Simulation summary

cubic Y2O3, O_i–O_i, charge +1, spin 1/2, about C1 symmetry, nucleus: Y with 6 O at 2.16 to 2.32 Å, 2.3 Å from the atom with the most spin by hybrid DFT (HSE06) (remark: the isotropic part lacks core polarization) -> A_iso(⁸⁹Y) 2.92 MHz, axial component b of the ⁸⁹Y hyperfine tensor (where A∥ = a + 2b) -0.13 MHz
alpha-Al2O3 (R-3c), C_O–Y_Al, charge +3, spin 1/2, about C1 symmetry, nucleus: Y with 9 O at 2.01 to 3.01 Å and 1 C at 2.31 Å, part of the defect, 2.31 Å from the atom with the most spin by hybrid DFT (HSE06) (remark: the isotropic part lacks core polarization) -> A_iso(⁸⁹Y) -13.3 MHz, axial component b of the ⁸⁹Y hyperfine tensor (where A∥ = a + 2b) -2.65 MHz
orthorhombic hafnium oxide (HfO2) (Pca2_1), Ti_Hf–Y_Hf, charge 0, spin 1/2, about C1 symmetry, nucleus: Y with 7 O at 2.14 to 2.55 Å, part of the defect, 4.67 Å from the atom with the most spin by PBEsol on HSE06 geometries (remark: hardly checked against measurements for such a metal; a lower, rearranged state exists; the electron may be partly the host's own; the isotropic part lacks core polarization) -> A_iso(⁸⁹Y) -0.67 MHz, axial component b of the ⁸⁹Y hyperfine tensor (where A∥ = a + 2b) -1.09 MHz